Calculated properties

Formula, Space group, Functional, Remark, Harmonic mean of the directional hole effective masses [m0]
2H-WTe2, P63/mmc, rev-vdW-DF2, doubtful, 0.479